{"compound": "Ru at the Σ13 symmetric tilt grain boundary of bcc Mo with boundary plane (510) and tilt axis [001]", "system": "solute concentration at the boundary of 1 atom/0.76 nm²", "method": "DFT (r2SCAN)", "remark": "not checked against measurements", "free-surface segregation energy from a substitutional site in bulk Mo (negative if bound) (solute at its most stable site on either fracture surface) [eV]": -1.22}